Computed values

HSE03 gives a 2D sheet of Nb2 Se5 Te3 W2 (remark: doubtful: the step to a band edge, which was taken from another method's bands, may not hold here) an EA of 5.28 eV.
HSE06@PBE predicts that a (010) slab of Ge2 S1 Te1 (Cm) (6.0 Å thin film) has an ionisation energy of 4.99 eV.
PBEsol predicts that O incorporated on the C sublattice (O_C) in C1 Cr1 Mo3 N3 (P3m1) (1/4 substitution) has a substitution energy of -1.41 eV.
PET-OMat-S (machine-learned potential) gives C1 Mo1 N3 Ta1 W2 (P3m1) a volume of 10.5 Å³ per atom.